DFT results

| crystal | symmetry | case | functional | energy of formation [eV] |
|---|---|---|---|---|
| MgHf4N5 | I4/m | neutral Hf vacancy, 30-atom cell, from the pure elements | PET-OMAD-S (machine-learned potential) | 3.09 |